Calculated properties

Calculations on Nb6WAl [No. 38] with r2SCAN meta-GGA yield an absorption of a small sphere in water (400 to 700 nm) of 12 μm²/μm³ and an absorption of a small sphere in water (700 to 1350 nm) of 3.0 μm²/μm³.
With r2SCAN meta-GGA, we obtain for MnAl2Si [No. 194] an absorption of a small sphere in water (400 to 700 nm) of 6.9 μm²/μm³ and an absorption of a small sphere in water (700 to 1350 nm) of 6.0 μm²/μm³.
Calculations on Ti2Ni5Pt [No. 55] with r2SCAN meta-GGA yield an absorption of a small sphere in water (400 to 700 nm) of 6.7 μm²/μm³ and an absorption of a small sphere in water (700 to 1350 nm) of 1.7 μm²/μm³.
Calculations on La2Mg4NiAu [No. 38] with r2SCAN meta-GGA yield an absorption of a small sphere in water (400 to 700 nm) of 18 μm²/μm³ and an absorption of a small sphere in water (700 to 1350 nm) of 5.0 μm²/μm³.